Calculated properties

LiTl5Ag4S10 [I-4], temperature: 300, doping: 20
functional: r2SCAN with spin-orbit coupling
transport effective mass of electrons for n = 10²⁰ cm⁻³ at 300 K: 0.29 m₀
n-type PF_max (300 K, τ = 10 fs): 0.8 μW/(cm K²)
doping-optimised n-type power factor along the most favourable axis at 300 K for a 10 fs scattering time: 0.8 μW/(cm K²)
transport effective mass of holes for p = 10²⁰ cm⁻³ at 300 K: 1.20 m₀
peak thermoelectric power factor (PF) for holes at 300 K with a constant relaxation time of 10 fs: 10.5 μW/(cm K²)
best-axis power factor S²σ at optimal hole doping at 300 K for a relaxation time of 10 fs: 11.2 μW/(cm K²)